| Crystal | Symmetry | Method | Result |
|---|---|---|---|
| hexagonal Ti$_5$CAs$_3$ | P6$_3$/mcm | r2SCAN | density ρ 6.19 g/cm^3; energy above the lowest-energy combination of other phases 34 meV atom⁻¹; E$_{coh}$ 5.41 eV atom⁻¹; electronic DOS g(E$_F$) 0.74 per eV per atom |
| orthorhombic AgBaYTe$_3$ | Cmcm | PBE | density ρ 6.03 g/cm^3; energy above the lowest-energy combination of other phases -28 meV atom⁻¹; E$_{coh}$ 3.92 eV atom⁻¹ |
| triclinic ZnGa$_3$AsTe$_4$ | P1 | HSE06 | theoretical minimum direct band gap 1.77 eV |
| Y3Au7In2 | Immm | r2SCAN | shear modulus 15 GPa; E 43 GPa |